Simulation summary

crystal	space group	system	theory	calculated energy gap [eV]
Sr2Zn4GaSnGe2	Amm2	-	vdW-DF-C09	0.00
tetragonal AgAlSnS$_4$	I$\bar{4}$, No. 82	(001) biaxial strain, ε$_∥$ = +1.6%, ε$_⊥$ = 0	LDA	1.55
rhombohedral CaLa$_2$TiO$_6$	R$\bar{3}$, No. 148	-	GW (G0W0 from PBE)	5.35
trigonal Na$_2$ZrF$_6$	P$\bar{3}$1m, No. 162	-	PBEsol	7.13